{"formula": "CoCu15", "sg": "P-6m2", "xc": "SevenNet-0 (machine-learned potential)", "B_0 [GPa]": 143}
{"formula": "PdNiCuIn", "sg": "No. 47", "xc": "SevenNet-0 (machine-learned potential)", "B_0 [GPa]": 140}
{"formula": "NbMnPtAl", "sg": "No. 216", "xc": "HSE06 hybrid DFT", "remark": "doubtful: the cell is unstable against strain in DFT", "B_0 [GPa]": 155}
{"formula": "Pd7Al3", "sg": "No. 12", "xc": "DFT (PBEsol)", "B_0 [GPa]": 183}
{"formula": "Fe5BSi2", "sg": "No. 140", "xc": "PET-OMat-S (machine-learned potential)", "B_0 [GPa]": 181}
{"formula": "Ti3V2Mn3", "sg": "No. 71", "xc": "MACE-MPA-0 (machine-learned potential)", "B_0 [GPa]": 174}
{"formula": "orthorhombic CaTiO3", "sg": "No. 62", "xc": "MACE-MPA-0+D3(BJ) (machine-learned potential)", "B_0 [GPa]": 184, "observed": "bulk modulus = 179 GPa"}
{"formula": "PoSe2", "sg": "No. 166", "xc": "rev-vdW-DF2", "B_0 [GPa]": 29}
{"formula": "ScAl2Ga2N5", "sg": "No. 44", "xc": "DFT (PBEsol)", "B_0 [GPa]": 182}
{"formula": "ScMnSi", "sg": "P4/nmm", "xc": "SevenNet-l3i5 (machine-learned potential)", "B_0 [GPa]": 109}
{"formula": "CoPdNiSi6", "sg": "No. 156", "xc": "MACE-MPA-0 (machine-learned potential)", "B_0 [GPa]": 168}
{"formula": "CsYbS2", "sg": "No. 194", "xc": "DFT (PBEsol)", "B_0 [GPa]": 48}